DFT results

Formula	Symmetry	System	Method	E$_{strain}$ [meV atom⁻¹]	Longitudinal stress in uniaxial tension (+) or compression (−) [GPa]
CsAlSeS	Ama2	+0.5% uniaxial strain along [001]	MS2	-0.019	0.054